substitutional indium on an tantalum site in a-Ru37Ta37N26, mean across local environments, one per site
functional: PBEsol on r²SCAN geometries
remark: not checked against measurements; a learned potential made the glass; only 2 sites gave a value; sites were chosen for an easy hop of the host's atom
E_m into a neighbouring V_Ta: 0.39 eV

Bi on Ta's site in amorphous Ta4N5, mean over sites
functional: PBEsol on r²SCAN geometries
remark: not checked against measurements; a learned potential made the glass; only 2 sites gave a value; sites were chosen for an easy hop of the host's atom
E_m into a neighbouring V_Ta: 1.38 eV

substitutional gold on an tantalum site in a-Ta39Al14N47, mean across local environments, one per site
functional: RPBE on r²SCAN geometries
remark: not checked against measurements; a learned potential made the glass; some hops don't start from their lowest state; sites were chosen for an easy hop of the host's atom
E_m into a neighbouring V_Ta: 0.63 eV